According to SevenNet-l3i5+D3(BJ) (machine-learned potential), La6IrO12 (space group R-3) has a lowest optical phonon at the zone centre (negative if imaginary) of 78.68 cm⁻¹.

At the PET-OMAD-S (machine-learned potential) level, Al3Ga4N4As3 (space group R3m) shows a lowest optical phonon at the zone centre (negative if imaginary) of 35.14 cm⁻¹.

At the SevenNet-l3i5 (machine-learned potential) level, Ag3Ni (space group P63/mmc) shows a lowest optical phonon at the zone centre (negative if imaginary) of 70.13 cm⁻¹.

According to SevenNet-l3i5 (machine-learned potential), LaIr2Zn2 (space group I4/mmm) has a lowest optical phonon at the zone centre (negative if imaginary) of -34.06 cm⁻¹.

According to PET-OMat-S (machine-learned potential), PbFeTi (space group P63/mmc) (remark: not the ground state) has a lowest optical phonon at the zone centre (negative if imaginary) of -61.14 cm⁻¹.

At the MACE-MPA-0 (machine-learned potential) level, MnCdO3 (space group I4/mcm) (remark: not the ground state) shows a lowest optical phonon at the zone centre (negative if imaginary) of -159.7 cm⁻¹.

At the DFT-PBEsol level, RhTa (space group R-3m) shows a lowest optical phonon at the zone centre (negative if imaginary) of 79.47 cm⁻¹.

At the SevenNet-l3i5 (machine-learned potential) level, Sr2TiPt4Ga3 (space group P-4m2) shows a lowest optical phonon at the zone centre (negative if imaginary) of 42.10 cm⁻¹.